Calculated properties

Sr<sub>3</sub>AgAl<sub>3</sub>Ge<sub>2</sub> (P-62m, hexagonal) by r²SCAN -> NN Al–Ge separation 2.87 angstrom, NN Ag–Al separation 2.88 angstrom, NN Sr–Ag separation 3.11 angstrom
Pd<sub>9</sub>In<sub>2</sub>Sn (P4/mmm, tetragonal) by r²SCAN -> NN Pd–In separation 2.82 angstrom, d<sub>NN</sub>(Pd–Pd) 2.82 angstrom, NN Pd–Sn separation 2.82 angstrom
K<sub>2</sub>TlLaI<sub>6</sub> (R3, rhombohedral) by r2SCAN+rVV10 -> NN La–I separation 3.17 angstrom, NN Tl–I separation 3.40 angstrom, NN K–I separation 3.45 angstrom
CaCo5Ge3 (Cmcm) by r²SCAN -> NN Co–Ge separation 2.27 angstrom, d<sub>NN</sub>(Co–Co) 2.36 angstrom, NN Ca–Ge separation 3.03 angstrom
Mg4AuSn3 (P4/mmm) by r²SCAN -> NN Mg–Au separation 2.82 angstrom, NN Mg–Sn separation 3.18 angstrom
SrNiAl<sub>2</sub> (Cmcm, orthorhombic) by r²SCAN -> NN Ni–Al separation 2.46 angstrom, NN Sr–Ni separation 3.03 angstrom
Ti<sub>2</sub>WRh (P4/mmm, tetragonal) by r²SCAN -> NN Ti–Rh separation 2.71 angstrom, NN Ti–W separation 2.71 angstrom
AuZn<sub>3</sub> (P6<sub>3</sub>/mmc, hexagonal) by r²SCAN -> NN Au–Zn separation 2.52 angstrom
V<sub>2</sub>Mn (I4/mmm, tetragonal) by r²SCAN -> NN V–Mn separation 2.50 angstrom
V<sub>3</sub>O<sub>4</sub>F<sub>2</sub> (P-1, triclinic) by r2SCAN+U -> NN V–O separation 1.77 angstrom, NN V–F separation 2.04 angstrom
Hf<sub>3</sub>Cu<sub>2</sub>Zn<sub>4</sub> (C2/m, monoclinic) by r²SCAN -> NN Cu–Zn separation 2.45 angstrom, NN Hf–Cu separation 2.83 angstrom, NN Hf–Zn separation 2.83 angstrom
Ti3PtO (Cmcm) by r²SCAN -> NN Ti–O separation 2.10 angstrom, NN Ti–Pt separation 2.62 angstrom